PBEsol predicts that YAu2In (P63/mmc, hexagonal) has an incompressibility of 108 GPa.
vdW-DF2 predicts that a (11-20)-oriented surface of BaCa2Br6 (P-31m, trigonal) (3.7 Å thick film) (remark: doubtful: it includes the strain energy of another functional's geometry) has a surface energy of 0.29 J/m^2.
r2SCAN predicts that Al_Si (9-fold site) in PdNi2Si4 (R-3m, rhombohedral) (1 of 16 replaced) has a unit-cell parameter a of 3.670 Å, a c-axis lattice parameter of 24.52 Å, a mean dopant–neighbour distance over the 9 closest atoms of 2.693 Å and a relative change in volume per atom of 0.354 %.
MVS predicts that Lu_In (site 1 of 3) in Pt3In2 (P63/mmc, hexagonal) (1 of 16 replaced) has a density of states within about 0.4 eV of the Fermi energy of 0.203 states/eV per atom.